Calculated properties

Within r2SCAN, AlGa6N2As5 (No. 8) (-1.2% [010] uniaxial strain) is found to have a strain energy of 1.201 meV per atom and a tension-positive uniaxial stress of -1.712 GPa.
calcium ferrite-type CaAl2O4 (No. 62) ((001) in-plane biaxial strain of +1.5%) was studied in PBEsol, where its strain energy equals 4.918 meV per atom and its average in-plane stress (σxx + σyy)/2 (tensile > 0) equals 5.500 GPa.
Within LDA, MnLaGe (No. 129) (-1% [001] uniaxial strain) is found to have a strain energy of 0.374 meV per atom and a tension-positive uniaxial stress of -0.483 GPa.
Al4GaN5 (No. 87) (-4.5% [100] uniaxial strain) was studied in PET-MAD-S 1.6 (machine-learned potential), where its strain energy equals 21.71 meV per atom and its tension-positive uniaxial stress equals -19.50 GPa.